According to transition-state theory on RPBE, a single Au atom adsorbed at an A-type, square-microfaceted step of Ni(111) (remark: the same calculation in r2SCAN+rVV10 missed its lab check on barriers; the prefactor is assumed, and may be tenfold off) has a rate per path of descending the step by exchange (25 °C) of 93 s⁻¹, a rate per path of descending the step by exchange (100 °C) of 9600 s⁻¹, a rate per path of descending the step by exchange (250 °C) of 1.9e+06 s⁻¹ and a rate per path of descending the step by exchange (400 °C) of 3.6e+07 s⁻¹.

According to RPBE//rev-vdW-DF2, CH3* → CH2* + H* on Pt(111) has an activation barrier from the adsorbed reactant of 0.88 eV.

At the r²SCAN ΔSCF level, a Ga atom (neighbours O at 1.83, 1.84, 2.00, 2.02 and 2.04 Å; nearest metal Ga at 2.80 Å) in low-density non-crystalline InGaZnO4 (mass density 5.24 g/cm³) (pristine, quenched model 3) (remark: not checked against measurements; a learned potential made the glass) shows a core-level Ga 2p binding-energy shift (relative to its element's mean in the defect-free film) of 0.24 eV.

According to rev-vdW-DF2, Al(CH2CHCH2)I/RhAl(110) with mixed Al/Rh termination has a net Bader charge on the adsorbate of 0.50 e, a work function change on adsorption (one adsorbate per 1.01 nm²) of -0.70 eV and a highest harmonic wavenumber of the adsorbate of 3082 cm-1.

According to RPBE//rev-vdW-DF2, AlH3(N(CH3)3)/Ru(0001) (remark: the same calculation in rev-vdW-DF2 missed its lab check on binding energies) has a harmonic free energy of adsorption at 10 Pa (200 °C) of -1.68 eV, a harmonic free energy of adsorption at 10 Pa (300 °C) of -1.41 eV and a harmonic free energy of adsorption at 10 Pa (400 °C) of -1.15 eV.

According to r²SCAN+rVV10, the ligand transfer O* + SF4 → O-SF3* + F*, which hands F to a top Mg atom (originally bonded to 5 O) on pristine MgO(100) surface (cell area 1.41 nm²) (remark: not checked against measurements) has an adsorption energy before reaction (negative if bound) of -1.45 eV, a reaction energy (from the separated reactants to the product) of -0.95 eV and a reaction energy (from the separated reactants to the product, at the best site found) of -1.14 eV.

According to LAK on r²SCAN geometries, an In atom (neighbours O at 2.13, 2.14, 2.15, 2.18, 2.31 and 2.31 Å; nearest metal In at 3.19 Å; 4.79 Å from the defect) at an O vacancy (charge +1; the missing O was bonded to 4 In; nearest metals In at 1.9 Å, In at 2.1 Å, In at 2.3 Å, In at 2.8 Å and Zn at 3.8 Å) in a-InGaZnO (In:Ga:Zn = 3:1:1) (remark: not checked against measurements; a learned potential made the glass; the structure isn't a minimum in HSE06; the isotropic part lacks core polarization; this form is never the stable one in HSE06) has an isotropic ¹¹⁵In hyperfine coupling of 45.3 MHz, a principal ¹¹⁵In hyperfine value (smallest in size) of 42.5 MHz, a principal ¹¹⁵In hyperfine value (middle in size) of 42.9 MHz and a principal ¹¹⁵In hyperfine value (largest in size) of 50.5 MHz.

At the transition-state theory on optB88-vdW//r²SCAN+rVV10 level, the reaction [CH2O]* + Mo(PhEt)2 → [CH2O]Mo(PhEt)* + PhEt (Mo(PhEt)2 = bis(ethylbenzene)molybdenum) at a full inhibitor layer of trimethoxy(propyl)silane (bound by Si(nPr)(OMe)3 → SiC5H13O2* + CH2O* + ½ H2; 2.0 per nm²) on bare W(110) (1.48 nm² cell, gas at 10 Pa) (remark: not checked against measurements; from a constrained structure, not a true saddle; the true top may be higher; with estimated vibrations) shows a log10 of the rate constant of the reaction from the adsorbed state in s⁻¹ (250 °C) of -7.2.

At the HSE06 on r²SCAN+rVV10 geometries level, polar orthorhombic Hf0.5Zr0.5O2 (space group 29) with a cation-site Ti fraction of 6.25% ((001) layer, +3% biaxial strain, one quasi-random Hf15Zr15Ti2O64 structure, lowest polarization-inversion path found with no constraint on the path, 32 formula units) shows a calculated band gap (at the transition state) of 4.78 eV.

At the RPBE on r²SCAN geometries level, an extra Al atom in amorphous MoN (relaxed from the largest voids, mean over sites) (remark: the same calculation in r2SCAN missed its lab check; a learned potential made the glass; other atoms move most in some hops; single hops understate the barrier to diffusion) shows a barrier of the easiest single hop of 1.54 eV and a solution energy at the easiest hop's saddle (against bulk Al) of 0.64 eV.

At the PBEsol ΔSCF on r²SCAN geometries level, a Ti atom (bonded to 5 N at 2.04 to 2.14 Å and 1 Cl at 2.42 Å; bonded to the added Cl; in the electrode's outer plane) at Cl on O's site (2.3 Å into the amorphous HfO2 from the electrode's outer plane) in a stack of amorphous HfO2 film with TiN(001) top and bottom electrodes and 5.2 × 10¹⁴ cm⁻² of extra oxygen (remark: atoms' shifts narrowly missed their lab check; one small model of the interface; the stack has a lower, rebuilt form) shows a core-level Ti 2p3/2 binding energy (from the Fermi level, calibrated to one measured line) of 455.88 eV, a core-level Ti 2p binding-energy shift (relative to the mean line inside the electrode without the defect) of 0.38 eV, an initial-state part of the Ti 2p shift (relative to the mean line inside the electrode without the defect) of 0.36 eV and a final-state (screening) part of the Ti 2p shift (relative to the mean line inside the electrode without the defect) of 0.02 eV.

According to r²SCAN+rVV10, the band of the torsion of OH bonded to Ga (one mode per cell) at the reacting site after the step H2O(g) → OH* + H* (at two bonded surface atoms (bare Ga and bare N)) on clean GaN(10-10) (1.3 nm² cell) (remark: the product may have lower forms) has a harmonic wavenumber of 438 cm-1 and a harmonic wavenumber with D in place of H of 318 cm-1.

According to rev-vdW-DF2//r²SCAN+rVV10, NMe3 adsorbed on amorphous SiO2 with 4.1 F per nm² (coverage 0.69 × 10¹⁴ cm⁻², molecular state) (remark: not checked against measurements; one small patch, and a learned potential made the glass; the surface is metastable, as it has a lower form) has an adsorption energy (negative if bound) of -0.53 eV.

According to RPBE//rev-vdW-DF2, the reaction MoO(Cp)* → MoO* + (Cp)* on Mo(111) has an activation barrier from the adsorbed reactant of 0.51 eV.

According to transition-state theory on rev-vdW-DF2//r²SCAN+rVV10, the reaction O-H* + RuO4 → O-RuO3(OH)* on Cu2O(100) with 5.6 bridging OH per nm² (a model of copper's native oxide) (1.43 nm² cell, gas at 10 Pa) (remark: this method missed its lab check on sticking probabilities; a lower path may exist; a structure isn't fully relaxed; an electron probably moves on adsorption; its electronic state is in doubt; the path was followed in a higher electronic state) has a Arrhenius activation energy of the reaction from the adsorbed state (250 °C) of 0.92 eV, a log10 of the rate constant of the reaction from the adsorbed state in s⁻¹ (250 °C) of 3.6 and a log10 of the forward rate per site in s⁻¹, ignoring the reverse reaction (250 °C) of 3.5.

At the r²SCAN+rVV10 level, an inhibitor layer of acetylacetone (enol) (bound by Hacac + OH* → C5H7O2* + H2O) on amorphous TiO2 surface with an OH density of 4.1 nm⁻² (surface cell area 1.46 nm², 0.7 molecules nm⁻²) (remark: one patch of a glass that a learned potential made; sensitive to the site) shows a fraction of the surface covered by the molecules' van der Waals spheres of 0.23, a diameter of the widest opening of 8.4 Å and a mean height of the molecules' top atoms above the surface of 2.9 Å.

According to transition-state theory on r²SCAN+rVV10 (no better than guessing on published processes), the initial uptake of SiHCl3 with no inhibitor on bare Ge(100), with buckled dimers (p(2×2)) versus amorphous SiO2 with 4.1 OH per nm² (precursor at 10 Pa) (remark: this method missed its lab check on sticking probabilities; first steps on ideal surfaces, not a film's selectivity; one patch of a glass that a learned potential made; the slab has a lower form; this approach missed its lab check on selectivity) has a log10 of the uptake rate on bare Ge over that on SiO2 (400 °C) of 2.5.

According to PBE0-D3(BJ), gaseous IrCp(vtms)(CO) (vtms: vinyltrimethylsilane) has a dipole moment of 2.67 D, a HOMO energy of -5.99 eV, a calculated HOMO-LUMO gap of 5.63 eV, a zero-point energy of 655.0 kJ/mol, a standard entropy at 298 K of 555 J/(mol K) and a harmonic wavenumber of the strongest infrared band of 2080 cm-1.

At the r²SCAN+rVV10 level, the etch step (*Si)2(*SiH)SiH + H2O(g) + NH3(g) → (*Si)2(*SiH)Si(OH) + H2(g) + NH3(g) (H2O replacing H, with NH3 as the proton's relay) on Si(100)-(2×1) surface with every surface dimer terminated by one H per atom (cell area 1.18 nm²) (remark: the saddle may be that of another motion) shows a zero-point correction to the activation barrier (from the adsorbed state) of 0.03 eV and a zero-point correction to the transition-state energy (relative to the separated reactants) of 0.18 eV.

According to r²SCAN-D4//PBE0-D3(BJ), the gas-phase reaction Zr(OEt)4 + NH3 → Zr(NH2)(OEt)3 + EtOH (remark: not checked against measurements; the saddle lies below the separated products; the barrier from the reactants' complex may be much higher) has an activation enthalpy at 298 K (one step, from separated reactants) of 26.7 kJ/mol.

At the ωB97M-V/SMD//B3LYP-D4 with no outer waters and a literature proton hydration energy level, the aqueous equilibrium C2H5N4⁺ ⇌ C2H4N4 + H⁺ (ligand, in any protonation state: 3-amino-1,2,4-triazole) (remark: this method missed its lab check; the method's mean absolute error on like measurements is 3.0 log units) shows a pKa at 25 °C of 2.2 and a standard Gibbs energy of reaction at 25 °C of 12.7 kJ/mol.

According to B3LYP-D4/C-PCM, the second transition state in the aqueous cleavage of the Ge-O bond of Ge(OH)3-OSiH3 (a cluster model of SiGe's oxide) by HF with H3O⁺ (3 further explicit waters, etchant at 1 mol/L, its parts already together, associative path; at this point: H transfer) has a Ge-O distance (bond to the leaving group) of 1.938 Å and a magnitude of the imaginary frequency of 484 cm-1.

According to harmonic transition-state theory on rev-vdW-DF2, the reaction Ni(tmeda)Cl2* → NiCl2* + tmeda* on Al/Ni-terminated NiAl(110) (tmeda: tetramethylethylenediamine) (remark: this method missed its lab check on barriers; the path may rise further; only an estimate, as no saddle converged) has a log10 of the forward rate constant in s⁻¹ (200 °C) of 8.7, a log10 of the forward rate constant in s⁻¹ (300 °C) of 9.5, a log10 of the forward rate constant in s⁻¹ (400 °C) of 10.0, a log10 of the backward rate constant in s⁻¹ (300 °C, per site at unit coverages) of 2.0 and a log10 of the reaction probability per collision from the gas (300 °C) of 0.0.

According to hybrid DFT (HSE06), Ni on Si's site in 3C-SiC (F-43m) (net spin 0 μB at charge +2 and 1 μB at charge +1) (remark: such values missed their lab check) has an emission width at 0 K (electron capture at charge +2) of 0.33 eV.